DFT results

cubic BiO6Sr2Ti (Fm-3m) / DFT (LDA) / ΔHf -2.75 eV atom⁻¹